* YScGa(100) surface (#129), film thickness 10.6 Å: HSEsol work function Φ 2.9 eV
* BaPbTiSnO6 (Pmmm): r2SCAN (remark: doubtful: the cell and its end members may not have kept one structure) alloy formation enthalpy from the P4/mmm parent compounds Ba$_{2}$TiSnO$_{6}$ and Pb$_{2}$TiSnO$_{6}$ 1.041 meV/atom